Computed values

Mg-Cd-In-Bi compound MgCdInBi (space group No. 47) | HSE06 hybrid DFT (remark: doubtful) | mixing energy relative to Mg₂InBi and Cd₂InBi in the P4/mmm structure: -19.43 meV atom⁻¹
Sn₃S₅Se (space group No. 8) | r2SCAN+D3(BJ) | ΔE_f: -0.6 eV/atom
ordered Ge₀.₂₅Si₀.₇₅ (space group No. 156), at 2 GPa | Tersoff (force field) | V/N: 20 A^3/atom
calcite LuBO3 (space group R-3c) | r2SCAN meta-GGA | ΔE_f: -3.4 eV/atom
indium arsenide (In₃As₂) (space group No. 164) | SOGGA11 | ΔE_f: -0.1 eV/atom
lithium ruthenium fluoride (LiRuF₆) (space group No. 149) | DFT (PBEsol) (remark: doubtful) | direction-averaged hole mass m_h (harmonic mean): 5.094 mₑ
MgMoN2 (space group P63/mmc), at 3 GPa | B3PW91 | theoretical lowest direct bandgap: 2.802 eV
MgLi₂SiTe₄ (space group No. 121), -2% uniaxial strain along [100] | DFT (PBEsol) | static dielectric constant κ: 9
Ag3SeF2 (space group Immm) | r2SCAN meta-GGA | lattice parameter a: 3.444 angstrom | unit cell dimension b: 5.239 angstrom | unit cell dimension c: 11.14 angstrom | density ρ: 7.277 g/cm³ | average nearest-neighbour interatomic distance: 2.415 angstrom
Fe-Pd-Pt compound FePdPt₂ (space group No. 123), -1.5% uniaxial strain along [110] | DFT (PBEsol) (remark: without LO-TO splitting) | maximum zone-center phonon frequency (no LO-TO splitting): 221 cm-1
Ti-Ir-Rh-Cd compound TiIrRhCd (space group No. 119), on the lattice of TiIrRhIn | HSE06 hybrid DFT | theoretical VBM–CBM gap: 0.0 eV
Pt-Ir-Cu compound PtIr₂Cu₃ (space group No. 187), on the lattice of PtNi2Cu3 | LDA (VWN) | density of states within about 0.2 eV of the Fermi energy: 0.969 states/eV per atom